Computed values

At the GGA-PBEsol level, Cd3HgS2Te2 in P3m1 shows an energy of formation of -0.39 eV/atom.

According to GGA-PBEsol, RbAu₂PS₄ in I222 has a calculated smallest direct gap of 1.456 eV.